antipolar orthorhombic (Pbca) HfO2, clamped to the polar phase's (101) plane at 0% biaxial strain, in its own lowest orientation by r2SCAN meta-GGA (remark: not checked against measurements) → energy relative to the polar Pca21 film -15.0 meV per formula unit
atomic Cl adsorbed on Al/Sc-terminated Al3Sc(111) precovered with 13.8 Al per nm², 1.16 nm² cell by rev-vdW-DF2 → shortest bond from adsorbate Cl to surface Al 2.22 Å